{"compound": "Si(100)-(2×1) surface with every surface dimer terminated by one F per atom", "system": "etch step (*Ge)2(*SiF)SiF + HF(g) → (*Ge)2SiF2 + *SiHF (HF breaking the Si-Si dimer bond; Ge in place of two of the site's Si neighbours), surface unit cell of 1.18 nm²", "method": "ωB97M-V//r2SCAN+rVV10", "remark": "r2SCAN+rVV10 missed its lab check on barriers", "activation barrier (from the adsorbed state) [eV]": 1.61, "transition-state energy (relative to the separated reactants) [eV]": 1.30, "reverse barrier [eV]": 3.04, "overall barrier (largest rise from any state to a later one) [eV]": 1.61}
{"compound": "dissociative attachment of a free electron to GeFBr₂ (gas phase, products GeBr₂⁻ and F)", "method": "B2GP-PLYP-D3(BJ)//ωB97X-D3(BJ)", "remark": "not checked against measurements", "thermochemical threshold energy at 0 K [eV]": 1.65}
{"compound": "substrate-free HfO₂ film 5 cation layers thick, cut parallel to the (111) plane of the monoclinic P21/c crystal", "system": "49 Å² surface cell, 1 H₂O added to each of the top and bottom faces", "method": "r2SCAN on r2SCAN+rVV10 geometries", "remark": "not checked against measurements; sensitive to the arrangement of H", "magnitude of the difference between its faces' vacuum levels [eV]": 0.00}
{"compound": "substrate-free Hf₀.₅Zr₀.₅O₂ film 6 cation layers thick, cut parallel to the (001) plane of the monoclinic P21/c crystal", "system": "alternating Hf/Zr planes, 1 extra O in peroxide form per face per 27 Å² cell", "method": "r2SCAN+rVV10", "remark": "not checked against measurements", "surface energy (mean of both faces, relative to the crystal and free O2 at 0 K) [J/m2]": 1.91, "energy relative to the bulk monoclinic (P21/c) phase and free O2 at 0 K [meV per cation]": 529.5, "energy of the crystal that it was cut from relative to the bulk monoclinic (P21/c) phase [meV per cation]": 0.4, "energy change from the bare film (per O added as a peroxide, taking up O2, negative if favorable) [eV]": -0.021, "magnitude of the difference between its faces' vacuum levels [eV]": 0.33, "change in ionisation energy from the bare film (from the bulk band edge, mean of both faces) [eV]": 0.03}
{"compound": "polar o-ZrO₂ with 6.25% of the cations replaced by Ti", "system": "one Zr₃₀Ti₂O₆₄ quasi-random supercell as a single-domain (111) film, equibiaxial strain of +1%, Voigt axes set with 1 on the long axis and 3 on the polarization vector counted from the fluorite structure", "method": "DFT-r2SCAN", "remark": "not checked against measurements", "elastic constant C44 [GPa]": 79, "elastic constant C55 [GPa]": 60, "elastic constant C66 [GPa]": 102}
{"compound": "single gas-phase pair of neutral Na and Ag atoms", "system": "lowest state found, E(AB) − E(A) − E(B)", "method": "scalar-relativistic PBE0", "remark": "not checked against measurements", "interaction energy (1.8 Å apart) [eV]": 1.896, "interaction energy (2 Å apart) [eV]": 0.044, "interaction energy (2.2 Å apart) [eV]": -0.843}
{"compound": "gaseous TiClI⁺", "system": "doublet, cation of: chloroiodotitanium", "method": "ωB97X-D3(BJ)", "zero-point energy [eV]": 0.059}
{"compound": "low-density amorphous InGaZnO₄ (4.75 g/cm³)", "system": "O atom (bonded to 2 Ga and 1 Zn; 2.92 Å from the defect) at interstitial H (charge -1; as a hydroxyl; nearest metals Ga at 2.4 Å, Zn at 2.6 Å, In at 2.6 Å, Ga at 3.0 Å and Ga at 3.1 Å)", "method": "LAK on r2SCAN geometries", "remark": "such values missed their lab check; a learned potential made the glass; metals trap two of the electrons, and in HSE06 such forms are almost never as stable as charge +1; includes a lasting rearrangement of the glass", "quadrupole coupling C_Q of ¹⁷O [MHz]": 3.72}
{"compound": "otherwise clean Si(001)-(2×1) with one Sn substituent in the nearest equivalent top site unbonded to the site", "system": "reaction H* + H* → H2(g) (recombinative desorption) at neighbouring atoms of two dimers in one row (Si-H and Si-H), surface cell area 2.36 nm²", "method": "r2SCAN+rVV10", "remark": "this method missed its lab check on barriers; a bare dimer is flat rather than buckled in some state", "activation barrier [eV]": 2.25, "reverse barrier (from the adsorbed products) [eV]": 0.12}
{"compound": "gaseous Co(PF3)3", "system": "name: tris(trifluorophosphine)cobalt", "method": "ωB97M-V//ωB97X-D3(BJ)", "remark": "not checked against measurements; the double hybrid and the other functionals disagree", "vertical electron affinity [eV]": 1.36, "adiabatic electron affinity [eV]": 2.17, "anion vertical detachment energy [eV]": 3.26}
{"compound": "wurtzite AlN alloyed with Zn and Hf at 4.17% and 4.17% of the cation sites, respectively", "system": "fully relaxed, single Al₄₄Zn₂Hf₂N₄₈ SQS", "method": "r2SCAN+rVV10", "longitudinal sound speed along c at open circuit [km/s]": 10.00}
{"compound": "beta-Ga2O3", "space_group": "C2/m", "system": "Si on Ga's site next to interstitial H, charge 0, at a 4-fold site of Ga, C1 symmetry", "method": "PBEsol at r2SCAN's lattice", "bond length Si-H (at the defect) [Å]": 1.576}
{"compound": "α-Al₂O₃", "space_group": "R3̄c", "system": "Fe in an interstitial position (Feᵢ)", "method": "r2SCAN with HSE06 band edges", "remark": "a lower state may be missing; an unsure finite-size correction; such peaks were too low in GaN", "emission peak if radiative (electron capture at charge +3) [eV]": 4.92}
{"compound": "gaseous SF4Br", "system": "name: bromotetrafluorosulfur", "method": "ωB97X-D3(BJ)", "remark": "a species has a lower, rearranged form; the neutral has a lower form", "zero-point energy [eV]": 0.348, "lowest harmonic wavenumber [cm-1]": 217, "highest harmonic wavenumber [cm-1]": 785}
{"compound": "a-Si₃N₄ with 4.3 NH₂/nm² and 4.3 NH/nm²", "system": "reaction [C5HF6O2]* + Hf(NMe2)4 → NMe2* + [C5HF6O2]Hf(NMe2)3 (Hf(NMe2)4 = tetrakis(dimethylamido)hafnium) at a full inhibitor layer of hexafluoroacetylacetone (enol) (bound by Hhfac + NH2* → C5HO2F6* + NH3; 1.7 per nm²), less one molecule per cell,, 1.16 nm² surface unit cell", "method": "r2SCAN+rVV10", "remark": "not checked against measurements; from a constrained structure, not a true saddle; its edge-sharing tetrahedra may be unusually reactive; one patch of a glass that a learned potential made; the slab has a lower form", "transition-state energy (relative to the separated reactants) [eV]": 1.43, "activation barrier (from the adsorbed state) [eV]": 2.47}
{"compound": "gas-phase reaction WBr4 + H2 → WHBr3 + HBr", "method": "ωB97M-V", "magnitude of the transition state's imaginary frequency [cm-1]": 556, "H-H distance in the transition state (breaking bond) [Å]": 1.136, "W-Br distance in the transition state (breaking bond) [Å]": 2.743, "Br-H distance in the transition state (forming bond) [Å]": 1.654, "W-H distance in the transition state (forming bond) [Å]": 1.744}
{"compound": "gas-phase reaction GeF4 + NH3 → GeF3(NH2) + HF", "method": "PBE0-D3(BJ)", "remark": "not checked against measurements", "reaction enthalpy at 298 K [kJ/mol]": 15.9, "reaction entropy at 298 K and 1 bar [J/(mol K)]": 19}
{"compound": "gaseous [BMe2(NEt2)]2", "method": "PBE0-D3(BJ)", "B-C distance (centre to ligand) [Å]": 1.612, "shortest B-N distance (centre to ligand) [Å]": 1.636, "longest B-N distance (centre to ligand) [Å]": 1.641, "intrinsic atomic orbital charge on the central B [e]": 0.25, "Bader charge on the central B [e]": 2.01, "distance between the two central atoms [Å]": 2.247}
{"compound": "decomposition C₂H₅* → CH₃CH* + H* over Ni-terminated δ-Ni₂Si(100), indexed with b < a < c", "method": "harmonic transition-state theory on rev-vdW-DF2", "remark": "this method missed its lab check on barriers", "log10 of the forward rate constant in s⁻¹ (200 °C)": 7.0, "log10 of the forward rate constant in s⁻¹ (300 °C)": 8.1, "log10 of the forward rate constant in s⁻¹ (400 °C)": 8.8, "log10 of the backward rate constant in s⁻¹ (300 °C, per site at unit coverages)": 10.4}
{"compound": "O vacancy in the vicinity of the a-InGaZn₄O₇/a-Al₂O₃ interface", "system": "d = 3.0 Å from interface 1 into a-Al₂O₃, local coordination 3 × Al", "method": "DFT-r2SCAN", "remark": "one site in one model; shallow levels aren't counted; the defect moves or rebonds away from this site; a lower structure may be missing", "stable charge across the gap of amorphous InGaZn4O7 [e]": 2}
{"compound": "amorphous oxide with a metal composition of In:Ga:Zn = 1:1:2", "system": "O atom (bonded to 1 Ga and 2 Zn at 1.81 to 2.05 Å), defect-free, melt-quenched sample 3", "method": "DFT-r2SCAN", "remark": "such values missed their lab check; a learned potential made the glass", "quadrupole coupling C_Q of ¹⁷O [MHz]": -3.35, "field-gradient asymmetry η": 0.58}
{"compound": "amorphous SiO₂ surface with an OH density of 4.1 nm⁻²", "system": "reaction O-H* + Mo(cht)(CO)3 → O-Mo(CO)3(cht·H)* (Mo(cht)(CO)3 = tricarbonyl(cycloheptatriene)molybdenum) at a full inhibitor layer of butylphosphonic acid (bound by BuPO3H2 + OH* → PC4H10O3* + H2O; 3.4 per nm²), less one molecule per cell,, supercell area 1.45 nm², p_gas = 10 Pa", "method": "transition-state theory on ωB97M-V//r2SCAN+rVV10", "remark": "not checked against measurements; one patch of a glass that a learned potential made; the product can fall back, so it assumes a further step that takes 1 s; the slab has a lower form; with estimated vibrations", "log10 of the net rate per site in s⁻¹, ignoring competing reactions (150 °C)": -19.2, "log10 of the net rate per site in s⁻¹, ignoring competing reactions (250 °C)": -18.2, "log10 of the net rate per site in s⁻¹, ignoring competing reactions (350 °C)": -17.6}
{"compound": "gas-phase reaction RhI3 → RhI2 + I", "method": "ωB97M-V//PBE0-D3(BJ)", "remark": "not checked against measurements; unsure, as CCSD(T) disagrees; a ground state's spin is unsure", "bond dissociation enthalpy at 298 K [kJ/mol]": 144.5, "Gibbs energy of reaction at 298 K and 1 bar [kJ/mol]": 106, "Gibbs energy of reaction at 500 K and 1 bar [kJ/mol]": 79, "Gibbs energy of reaction at 700 K and 1 bar [kJ/mol]": 52}
{"compound": "c-BN", "system": "B-site Ti (Ti_B), charge +1, atom: N with 4 B at 1.57 Å, 3.0 Å from the defect", "method": "HSE06 ΔSCF on r2SCAN geometries", "remark": "such values missed their lab check", "core-level N 1s binding-energy shift (relative to the perfect crystal) [eV]": 0.71}